With rev-vdW-DF2, we obtain for SiHI₃/CoSi₂(111) (Si-terminated) an internal I-Si bond length of the adsorbate of 2.46 angstrom and an internal Si-H bond length of the adsorbate of 1.49 angstrom.
Calculations on SiH₂I₂/NiSi₂(111) (Si-terminated) with rev-vdW-DF2 yield an internal I-Si bond length of the adsorbate of 2.46 angstrom and an internal Si-H bond length of the adsorbate of 1.49 angstrom.